Q: What does rev-vdW-DF2 give for CH3O adsorbed on Mo(110) precovered with 3.6 PF3 per nm² (1.12 nm² cell)?
A: The nearest surface Mo distance from adsorbate O is 2.13 Å, the r(C–H) within the adsorbate is 1.10 Å and the r(C–O) within the adsorbate is 1.46 Å.